{"formula": "gallium zinc oxide (amorphous, 2 Ga per 1 Zn)", "case": "O atom (bonded to 3 Ga; 3.92 Å from the defect) at interstitial H (charge -1; as a hydroxyl; nearest metals Ga at 2.4 Å, Zn at 2.7 Å, Ga at 2.7 Å, Ga at 3.0 Å and Zn at 3.1 Å)", "xc": "r²SCAN", "remark": "not checked against measurements; a learned potential made the glass; metals trap two of the electrons; without the cell's charged background, about 0.2 eV higher per unit of positive charge; with the core hole its sign may differ", "initial-state O 1s binding-energy shift (relative to its element's mean in the defect-free film) [eV]": 0.73, "initial-state O 1s binding-energy shift (relative to the same atom without the defect) [eV]": 0.09}
{"formula": "RhCl(PF3)2 adsorbed on the Rh(111) surface precovered with 23.5 × 10^14 B atoms/cm²", "case": "supercell area of 1.57 nm²", "xc": "rev-vdW-DF2", "remark": "the surface itself rearranges; a bond is so stretched that an adsorbate may be little more than its pieces; the layer rearranges into a higher form than its reference, and a lower one may exist; it may split as it lands; the layer has a lower arrangement that the search missed; the search may have missed a lower arrangement of the layer", "shortest bond from adsorbate Rh to surface B [Å]": 2.17, "shortest bond from adsorbate Rh to surface Rh [Å]": 2.95, "shortest bond from adsorbate Cl to surface B [Å]": 1.82, "longest Rh-P bond length within the adsorbate [Å]": 2.31, "longest F-P bond length within the adsorbate [Å]": 1.58}
{"formula": "fluorinated m-HfO2(-111) slab with 18.3 F atoms per nm² of surface", "case": "surface F atom (bonded to 2 Hf; 0.3 Å below the adsorbate-free surface's top heavy atom; one of 2 alike) beside intact adsorbed MgCp2, 0.76 nm⁻² coverage", "xc": "PBEsol ΔSCF on r2SCAN+rVV10 geometries", "remark": "its lab check passed, but had no case like this; the surface is metastable, as it has a lower form; partly dissociated, with a bond stretched by over 18%; a bond of the surface opens", "core-level F 1s binding energy (from the vacuum level of the adsorbate-free surface, calibrated to one measured line) [eV]": 691.97}
{"formula": "amorphous Ga2O3", "case": "reaction Ga-O + H2S → Ga-SH + H-O of one molecule with one Ga-O bond, at one 2.01 Å bond picked as typical, with the attacked Ga bonded to 6 O, and the leaving O to 3 Ga at angles of 107° and 131° to the bond, in the product", "xc": "r2SCAN+rVV10", "remark": "a learned potential made the glass; other bonds change too", "distance from the attacked Ga to the leaving O [Å]": 3.54, "distance from the attacked Ga to the molecule's S [Å]": 2.28, "distance from the molecule's S to the transferred H [Å]": 2.67, "distance from the leaving O to the transferred H [Å]": 0.97}
{"formula": "the aqueous cleavage of the Si-O bond of SiF3-OHf(OH)3 (a cluster model of a silicate of Hf) by acid hydrolysis with H3O⁺", "case": "3 further explicit waters, etchant at 1 mol/L, associative path", "xc": "r2SCAN-D4/SMD//B3LYP-D4", "remark": "this method missed its lab check; includes the metal's uptake of water; the metal may hold too few waters; forms with a further bridge, which can be much lower, were left out", "Gibbs energy of the product complex relative to the separated reactants (25 °C) [kJ/mol]": -33.3}
{"formula": "InGaZnO4", "sg": "#10", "case": "O–W complex (O(i)–W(In)), ordered-cation cell, In site, coordination number 6 (O), d_avg = 2.19 Å, M = 0 μB (q = +1), M = 1 μB (q = 0), metastable at q = +1", "xc": "r²SCAN", "remark": "one charge would lose its carrier to a band; this method missed its lab check", "transition level above valence band (+1/0) [eV]": 1.93, "transition level below conduction band (+1/0) [eV]": -0.13}
{"formula": "free-standing (-111) slab of monoclinic (P21/c) ZrO2 with 6 cation layers", "case": "strontium doping in the second cation plane, 1 Sr in place of Zr plus 1 O vacancy per 44 Å², bare surfaces", "xc": "one-shot HSE06 on r2SCAN+rVV10 orbitals and geometries", "remark": "the same calculation in r2SCAN+rVV10 missed its lab check; includes a move of the O vacancy to the surface", "segregation energy from the film's middle (negative if favorable) [eV per Sr]": -0.756}
{"formula": "indium zinc oxide (amorphous, 1 In per 1 Zn)", "case": "O atom (bonded to 1 In and 2 Zn; 2.67 Å from the defect) at interstitial H (charge -1; as H on metal; nearest metals Zn at 1.6 Å, In at 2.0 Å, In at 2.7 Å, Zn at 2.7 Å and Zn at 2.8 Å)", "xc": "r²SCAN", "remark": "such values missed their lab check; a learned potential made the glass; usually not the lowest form at this charge; includes a lasting rearrangement of the glass", "quadrupole coupling C_Q of ¹⁷O [MHz]": 5.41, "field-gradient asymmetry η": 0.47}
{"formula": "a-InGaZnO (In:Ga:Zn = 1:3:6)", "case": "H atom (neighbours Zn at 1.67 Å (which has 3 O), In at 1.90 Å (3 O); nearest O at 2.52 and 2.60 Å) at an O vacancy with one H 2.4 Å away (charge -1; as H on metal; the missing O was bonded to 2 In, 1 Ga and 1 Zn; the metals nearest to the vacant site are In at 1.7 Å, Ga at 1.9 Å, Zn at 2.3 Å, In at 2.6 Å and Zn at 3.4 Å)", "xc": "LAK on r2SCAN geometries", "remark": "such values missed their lab check, which had only other elements; a learned potential made the glass; it may ionize in a larger cell; metals trap two of the electrons, and in HSE06 such forms are almost never as stable as charge +1", "quadrupole coupling C_Q of ²H [MHz]": 0.070, "field-gradient asymmetry η": 0.19}
{"formula": "superlattice of alternating (001) layers of perovskite BaTiO3 and BaSnO3", "case": "2 and 2 cation planes in turn, stress-free, space group Amm2, pseudocubic axes a ≤ b", "xc": "LDA", "remark": "the same calculation in PBEsol on the r2SCAN+rVV10 structure missed its lab check; its symmetry isn't settled", "optical permittivity along a": 5.13, "optical permittivity along b": 5.13, "optical permittivity along c": 5.27}
{"formula": "free-standing α-PbO2-type (Pbcn) GeO2(100) slab with 6 cation layers", "case": "planes indexed using lattice constants 4.3, 5.3, 4.8 Å, after adsorption of 3 H2O on each face of the 25 Å² cell", "xc": "r2SCAN+rVV10", "remark": "not checked against measurements; some molecules are loosely bound and turn easily; sensitive to the arrangement of H; the k-mesh can miss a band edge", "ionisation energy (face with the higher vacuum level) [eV]": 7.46, "ionisation energy (face with the lower vacuum level) [eV]": 7.37, "electron affinity (face with the higher vacuum level) [eV]": 4.07, "electron affinity (face with the lower vacuum level) [eV]": 3.99, "computed band gap (counting any surface states) [eV]": 3.39}
{"formula": "adlayer of HfCp on Si-terminated HfSi(210) (axes b < c < a)", "case": "supercell area of 2.14 nm²", "xc": "r2SCAN+rVV10//rev-vdW-DF2", "remark": "not checked against measurements; lies above a mixture of thinner and denser layers in rev-vdW-DF2", "mean formation energy per adsorbate (1.4 per nm², against Hf(s), CH4(g) and H2(g)) [eV]": 4.83, "mean formation energy per adsorbate (1.9 per nm², against Hf(s), CH4(g) and H2(g)) [eV]": 4.90, "mean formation energy per adsorbate (2.3 per nm², against Hf(s), CH4(g) and H2(g)) [eV]": 4.91, "mean formation energy per adsorbate (2.8 per nm², against Hf(s), CH4(g) and H2(g)) [eV]": 4.87}
{"formula": "Mo", "sg": "Im-3m", "case": "H-O pair (interstitial H and interstitial O), 108-site supercell, 3.17 Å apart, sharing 1 host neighbour, H beside 4 Mo, O beside 5 Mo", "xc": "r²SCAN", "change in the relaxation volume on pairing [Å³]": 0.1, "largest displacement of a host atom [Å]": 0.35, "Bader charge of H [e]": -0.52, "shortest H-Mo distance [Å]": 1.83, "Bader charge of O [e]": -1.26, "shortest O-Mo distance [Å]": 1.95}
{"formula": "surface reaction Cp_ad → cyclo[CCHCHCHCH]_ad + H_ad on Ti5Si3(0001) terminated by Si and Ti", "xc": "rev-vdW-DF2", "remark": "not checked against measurements; the program warned about an electronic state", "reaction energy (each species adsorbed separately) [eV]": -0.90}
{"formula": "SiO2/GaN (polar faces)", "case": "O atom (bonded to 2 Si at 1.62 to 1.64 Å with an angle of 128°; 4.0 Å from the defect's centre; 1.4 Å into the amorphous SiO2 from the interface at the N face (000-1) of GaN) at an O vacancy (charge +2; 1.3 Å into the amorphous SiO2 from the interface at the N face (000-1) of GaN) in a stack", "xc": "HSE06 ΔSCF", "remark": "atoms' shifts narrowly missed their lab check; one small model of the interface; includes a wider rearrangement of the stack", "core-level O 1s binding-energy shift (relative to the same atom without the defect) [eV]": 1.31}
{"formula": "gallium zinc oxide (amorphous, 1 Ga per 1 Zn)", "case": "O atom (neighbours Ga at 1.81 Å (which has 4 O), Zn at 1.91 Å (4 O), Zn at 1.96 Å (4 O); 2.28 Å from the defect) at an O vacancy (charge +2; the missing O was bonded to 2 Ga and 1 Zn; nearest metals Ga at 2.0 Å, Ga at 2.1 Å, Zn at 2.1 Å, Ga at 2.2 Å and Ga at 3.2 Å)", "xc": "LAK with a full core hole on r2SCAN geometries", "remark": "such values missed their lab check; a learned potential made the glass; includes a lasting rearrangement of the glass", "shift of the onset of the O K-edge absorption (relative to the same atom without the defect) [eV]": -1.04, "shift of the centroid of the O K-edge absorption (relative to the same atom without the defect) [eV]": 0.07}